PBE predicts that ScCu2InO4 (space group P-3m1, no. 164) (under biaxial strain of -3% in the (0001) plane) has a mean in-plane normal stress in the tension-positive convention of -6.500 GPa.

PBE gives antiperovskite ZnCNi3 (+3% biaxial strain parallel to (001), zero out-of-plane strain) (remark: doubtful) a mean in-plane normal stress in the tension-positive convention of 11.70 GPa.

r2SCAN predicts that Hf2TiGeO8 (space group Cm, no. 8) (+1% biaxial strain parallel to (001), zero out-of-plane strain) has a mean in-plane normal stress in the tension-positive convention of 4.051 GPa.

PBEsol gives Sr2HfTiO6 (space group P4/mmm, no. 123) (under biaxial strain of -2.4% in the (001) plane) a mean in-plane normal stress in the tension-positive convention of -11.23 GPa.